| compound | space group | functional | modulus of rigidity [GPa] | Young's modulus [GPa] | Poisson ratio | mass density [g/cm^3] | bulk modulus of elasticity [GPa] | A_U | experiment |
|---|---|---|---|---|---|---|---|---|---|
| double perovskite Ba2MnWO6 | Fm-3m | r²SCAN+U | 68.3 | 175 | 0.28 | 7.28 | 135 | 0.16 | - |
| BaCrCuAs2 | I-4m2 | r2SCAN meta-GGA | 29.2 | 75.3 | 0.29 | 6.06 | 58.9 | 0.45 | - |
| SrBi2Mo4O16 | C2/c | r2SCAN meta-GGA | 26.6 | 67.6 | 0.27 | 5.92 | 46.6 | 0.60 | - |
| Bi4GeTe7 | P-3m1 | r²SCAN+rVV10 | 20.6 | 50.8 | 0.23 | 7.44 | 30.1 | 1.5 | density 7.638 g/cm³ (trigonal, from X-ray cell) |
| SrPdSi3 | I4mm | r2SCAN meta-GGA | 46.8 | 120 | 0.28 | 4.97 | 93.1 | 0.22 | - |
| Mn2Rh4GaAl | P4/mmm | r2SCAN meta-GGA | 89.3 | 233 | 0.30 | 9.42 | 199 | 0.63 | - |
| AgZn3Al4 | C2/m | r2SCAN meta-GGA | 26.4 | 72.3 | 0.37 | 5.50 | 90.5 | 0.86 | - |
| Sr2CaSe3 | Immm | r²SCAN+rVV10 | 32.4 | 79.6 | 0.23 | 4.33 | 48.7 | 0.57 | - |
| Y3Os4Si12 | Cmce | r2SCAN meta-GGA | 108 | 267 | 0.24 | 7.40 | 169 | 0.06 | - |
| Rb2CrO4 | Pnma | r2SCAN meta-GGA | 14.1 | 36.2 | 0.28 | 3.68 | 27.9 | 0.16 | density 3.518 g/cm³ (298 K) |
| TiTaS3 | P21/m | r2SCAN meta-GGA | 53.8 | 134 | 0.25 | 6.09 | 87.9 | 0.61 | - |
| Ca2SnS4 | Cmmm | r²SCAN+rVV10 | 30.8 | 76.1 | 0.24 | 3.12 | 47.3 | 0.29 | Ca2SnS4 (orthorhombic, Pnma): density 2.9256 g/cm³ (calculated from X-ray cell) |